LDA run on Pt₃Si (space group I4/mcm) finished: volume = 14 Å³/atom
PBEsol run on Pb₃HgTe₄ (space group P4/mmm) finished: bulk modulus = 46 GPa